DFT results

With PBEsol, we obtain for ordered Fe₃AlSn₀.₅Si₁.₅ (P3m1, No. 156) a ρ_calc of 5.920 g/cm^3, an average nearest-neighbor distance of 2.391 Å, a lattice parameter along the a axis of 4.991 Å, a unit-cell parameter c of 7.696 Å and a mean bond length between the Al site and its 6 nearest neighbours of 2.473 Å.